- non-crystalline In–Ga–Zn oxide with [In]:[Ga]:[Zn] = 1:3:6, O atom (bonded to 1 Ga and 2 Zn at 1.81 to 1.93 Å), no defects, quench #1: r2SCAN with semicore states (remark: such values missed their lab check; a learned potential made the glass) electric quadrupole coupling constant C_Q of the O-17 nucleus 5.11 MHz
- F_O in amorphous Ga-Zn oxide (Ga:Zn = 5:1), O site, originally CN = 3 with r(O–Ga) = 1.81, 1.87, 1.96 Å, EC − EF = 0, w.r.t. ½F2 and ½O2: DD-PBE0 (remark: a learned potential made the glass; not checked against measurements; one site in one model; includes a lasting rearrangement of the glass) formation energy in charge state -1 -0.48 eV